DFT results

[r2SCAN+rVV10] tetragonal Rb₄RhSCl₁₂ in P4/mmm: mean atomic volume = 26.0 Å3/atom
[r2SCAN meta-GGA] orthorhombic Ni₆InSb in Pmm2: formation energy from the elements = -0.09 eV/atom
[r2SCAN meta-GGA] monoclinic Hf₂Ti₄Ge₃C₃ in C2/c: mean atomic volume = 14.1 Å3/atom
[r2SCAN meta-GGA] tetragonal HfAu in P4/nmm: bulk elastic modulus = 153 GPa
[r2SCAN+U] AgNiP4O12 in C2/c: Vzz at the Ag nucleus = -17.8 ×10²¹ V/m², Ag quadrupolar asymmetry parameter ηQ = 0.00, Vzz at the Ni nucleus = 6.27 ×10²¹ V/m², Ni quadrupolar asymmetry parameter ηQ = 0.14, Ni quadrupolar coupling magnitude = 24.6 MHz, highest nuclear quadrupole resonance frequency of nickel = 12.3 MHz
[r2SCAN meta-GGA] hexagonal Fe₃InGe₂ in P6/mmm: plasma energy ħω_p = 2.27 eV, rms band velocity at the Fermi level = 3.03 ×10⁵ m/s, ρ0λ product = 31.6 ×10⁻¹⁶ Ω m², smallest intraband plasma frequency = 2.04 eV, highest plasma frequency ωp in any direction = 2.66 eV, ρλ product along the best axis = 25.4 ×10⁻¹⁶ Ω m²
[r2SCAN+rVV10] rhombohedral NdH₂Br in R3̄m: energy offset between the first and second valence bands = 1.49 eV
[r2SCAN meta-GGA] monoclinic NaGaH₃BP₂O₁₀ in C2/c: energy offset between the first and second valence bands = 0.00 eV
[r2SCAN+rVV10] BaCeAgSe3 in Cmcm: saturation magnetisation μ_0M_s = 0.069 T
[r2SCAN meta-GGA] orthorhombic CaLaNi₂Pt₆B₂ in Cmmm: plasma energy ħω_p = 2.78 eV, rms band velocity at the Fermi level = 3.34 ×10⁵ m/s, ρ0λ product = 24.4 ×10⁻¹⁶ Ω m², smallest intraband plasma frequency = 2.53 eV, highest plasma frequency ωp in any direction = 2.98 eV, ρλ product along the best axis = 22.2 ×10⁻¹⁶ Ω m²
[r2SCAN+rVV10] orthorhombic FrAuNpSe₃ in Cmcm: magnetization M = 0.50 Bohr magnetons per atom
[r2SCAN+rVV10] monoclinic Cd₂Sn₂SbP₃ in C2: m* of holes at 12° from the normal to (100) = 0.31 m_0, hole effective mass along [010] = 0.40 m_0, hole mass 12° off the c-axis = 0.47 m_0
[r2SCAN meta-GGA] orthorhombic Na₂GeOSe₂ in Cmc2₁: electron effective mass = 0.38 m_0
[r2SCAN meta-GGA] monoclinic Rb₃K₄AgF₈ in C2/m: electron effective mass along the b axis = 0.70 m_0, effective mass of electrons at an angle of 14° to the crystallographic a axis = 0.71 m_0, electron effective mass at 14° from c* = 0.77 m_0
[r2SCAN+U shifted to the HSE06 gap] monoclinic CrVO₄ in P2/c: long-wavelength refractive index = 2.79, optical dielectric constant = 7.77, real part of the complex refractive index at 589 nm = 3.18, long-wavelength refractive-index anisotropy = 0.247, optical anisotropy Δn (589 nm) = 0.437, optical absorption edge at 1 μm⁻¹ (direct transitions only) = 2.37 eV
[r2SCAN meta-GGA] monoclinic La₃Ag₄Si₂ in C2/m (remark: metallic, and in good metals electrons carry most of the heat): bulk modulus divided by modulus of rigidity = 2.23, longitudinal sound velocity vL = 4.12 km s⁻¹, transverse wave speed cT = 2.18 km s⁻¹, vm = 2.44 km s⁻¹, ΘD = 251 K, minimum lattice thermal conductivity κ_min = 0.57 W m-1 K-1